When O-vacancy defect in low-density a-InGaZnO$_4$ (5.53 g cm⁻³) (168-atom sample no. 3) is calculated with r2SCAN + transition-state theory (remark: a learned potential made the glass; not checked against measurements; corrected for the glass's own relaxation), the log10 of the defect diffusivity in cm²/s, charge +2, 100 °C is -18.5, the log10 of the defect diffusivity in cm²/s, charge +2, 200 °C is -15.1, the log10 of the defect diffusivity in cm²/s, charge +2, 300 °C is -12.8 and the log10 of the defect diffusivity in cm²/s, charge +2, 400 °C is -11.2.